With HSE06 on r2SCAN geometries, we obtain for an O vacancy (charge +1; the missing O was bonded to 1 Ga and 2 Zn; nearest metals Zn at 1.5 Å, Zn at 1.8 Å, Ga at 2.9 Å, Zn at 3.0 Å and Zn at 3.5 Å) in a-Ga-Zn-O (cation ratio Ga:Zn = 1:5) (remark: not checked against measurements; a learned potential made the glass; it may ionize in a larger cell; this form is never the stable one in HSE06) an RMS field spread σB of the whole In, Ga and H EPR hyperfine pattern about its center of gravity of 7.4 mT, an rms width of the whole ESR spectrum from In, Ga and H hyperfine coupling with the dominant nucleus omitted of 2.9 mT and a participation ratio (PR) of the spin density as a fraction of a roughly 150-atom cell of 0.044. Calculations on an O atom (bonded to 2 In and 2 Zn; 2.78 Å from the defect) at an O vacancy (charge 0; the missing O was bonded to 1 In and 3 Zn; nearest metals Zn at 1.4 Å, Zn at 1.8 Å, Zn at 1.9 Å, In at 2.3 Å and Zn at 3.0 Å) in a-In-Zn-O (cation ratio In:Zn = 1:1) with r²SCAN (remark: such values missed their lab check; a learned potential made the glass) yield a ¹⁷O QCC (C_Q) of 2.24 MHz and an electric field gradient asymmetry parameter of 0.83. With HSE06 (partly with r2SCAN force constants) + T-matrix and Boltzmann transport, we obtain for an As substitutional on Si (As_{Si}) in 4H-SiC (4H polytype, quasi-cubic (k) Si site, charge +1, no free-carrier scattering, averaged over directions) (remark: the same calculation in r2SCAN missed its lab check on dopants that give free carriers; the defect's scattering is probably a little low) a critical defect concentration for a 10% drop in κL at 300 K of 6.1e+18 per cm³ and a critical defect concentration for a 50% drop in κL at 300 K of 1.1e+20 per cm³. Calculations on ClF₃ on clean Si₀.₅Ge₀.₅(100)-p(2×2) with buckled dimers (coverage 0.82 per nm², reacted: split into Cl (on Ge) and 3 × F (on Si), 3 Cl-F bonds opened) with RPBE-D3//r2SCAN+rVV10 (remark: the same calculation in r2SCAN+rVV10 missed its lab check; one random arrangement of the alloy) yield a reactive adsorption energy from the gas (negative if exothermic) of -12.50 eV. With rev-vdW-DF2, we obtain for an antiparallel bilayer of HfS2 on GaS in AbbA AcB stacking (sites lettered from the bottom, anions in capitals, strained to a common lattice) (remark: not checked against measurements; sensitive to the choice of valence shells) an energy difference from the AbbA BaC stacking order of 55.06 meV per unit cell and an interlayer distance between facing atomic planes of 3.602 Å. Calculations on the reaction O-H* + Ru(EtCp)(dmpd) → O-Ru(EtCp)* + Hdmpd (Ru(EtCp)(dmpd) = (2,4-dimethylpentadienyl)(ethylcyclopentadienyl)ruthenium) at a full inhibitor layer of bis(dimethylamino)dimethylsilane (bound by SiMe2(NMe2)2 + H* → SiC4H12N* + C2H7N; 2.1 per nm²), less one molecule per cell, on non-crystalline SiO₂ with 4.1 surface OH groups per square nanometer (1.45 nm² cell) with ωB97M-V//r2SCAN+rVV10 (remark: not checked against measurements; one patch of a glass that a learned potential made; the reference layer relaxed to a lower form; the slab has a lower form) yield a ΔE_rxn (separated reactants → adsorbed products) of 0.03 eV and a reaction energy from the separated reactants to the separated products of 0.95 eV. With a mean-field microkinetic model on r2SCAN+rVV10//rev-vdW-DF2 (worse than guessing on published processes), we obtain for thermal ALD of ruthenium films on Ru(0001) from the trimethylenemethane complex Ru(tmm)(CO)₃ with (CH₃)₂NNH₂ as the second reactant (doses: 10 Pa for 2 s then 100 Pa for 10 s, with 5 s purges, tmm: trimethylenemethane) (remark: this model missed its lab check; the model has no sink for the precursor's carbon, so any that stays limits growth; no growth of Ru, with solid C favoured; that may be false, as this functional puts deposition too far uphill) a net growth per cycle of ruthenium at a deposition temperature of 100 °C of 0.00 atoms/nm² and a net growth per cycle of ruthenium at a deposition temperature of 200 °C of 0.00 atoms/nm². With r2SCAN+rVV10, we obtain for a slab model of the antipolar orthorhombic Pbca ZrO₂ (001) surface (free-standing, 6 cation layers) (indexed on a 10.1 × 5.3 × 5.1 Å cell, bare) (remark: not checked against measurements) a vertical distance from cation layer 1 to cation layer 2, counted from the surface and averaged over the upper and lower faces of 2.503 Å, a vertical distance from cation layer 2 to cation layer 3, counted from the surface and averaged over the upper and lower faces of 2.543 Å and a vertical distance from cation layer 3 to cation layer 4, counted from the surface and averaged over the upper and lower faces of 2.540 Å.